Al2AsPO8 [#82] by MACE-MPA-0+D3(BJ) (machine-learned potential) => G_Hill 19.62 GPa, E_Hill 44.01 GPa, C11 37.62 GPa, C12 -0.33 GPa, C13 14.39 GPa, C33 52.49 GPa
In4AlGa3O12 [#146] by MACE-MPA-0 (machine-learned potential) => G_Hill 76.29 GPa, E_Hill 198.4 GPa, max. Γ phonon freq. (computed cell) 622.1 cm-1, Hill-averaged Poisson ratio 0.300, longitudinal wave speed cL in a polycrystal 6.377 km s⁻¹, isotropic aggregate VS 3.408 km s⁻¹
HfZrGeSiO8 [#82] by DFT-PBE => G_Hill 89.38 GPa, E_Hill 235.6 GPa, C11 394.3 GPa, C12 180.5 GPa, C13 133.2 GPa, C33 291.9 GPa
In5Sb3 [#139] by PET-OMAD-S (machine-learned potential) => G_Hill 9.51 GPa, E_Hill 26.73 GPa, C11 52.40 GPa, C12 42.78 GPa, C13 39.19 GPa, C33 85.41 GPa
HfSnSi2O8 [#71] by MACE-MPA-0 (machine-learned potential) => G_Hill 128.1 GPa, E_Hill 323.1 GPa, max. Γ phonon freq. (computed cell) 844.9 cm-1, formation energy referenced to the Cmmm phases of SnSiO4 and HfSiO4 4.023 meV/atom
Zr2TaNbN4 [Pmm2] by PET-OMAD-S (machine-learned potential) => G_Hill 149.1 GPa, E_Hill 377.1 GPa, Hill-averaged Poisson ratio 0.265
Ca4Si6BC [#146] by PET-MAD-S 1.6 (machine-learned potential) => G_Hill 35.82 GPa, E_Hill 93.11 GPa, max. Γ phonon freq. (computed cell) 607.8 cm-1, formation energy referenced to the R32 phases of Ca2Si3C and Ca2Si3B -9.984 meV/atom
TaNbAsP [Cm] by PET-OMAD-S (machine-learned potential) => G_Hill 92.31 GPa, E_Hill 235.9 GPa, Hill-averaged Poisson ratio 0.278